Within HSE, Ni on Si's site in diamond cubic Si [Fd-3m] (charge +1, spin 1/2, about C3v symmetry, nucleus: Si with 1 Ni at 2.28 Å and 3 Si at 2.36 Å, 2.28 Å from the atom with the most spin) (remark: sensitive to the k-mesh) is found to have a net unpaired spin inside the atomic Voronoi polyhedron of 0.233 electrons, a site-projected net spin of s character (PAW sphere) of 0.014 electrons and a l = 1 component of the spin population in the atom's PAW sphere of 0.093 electrons.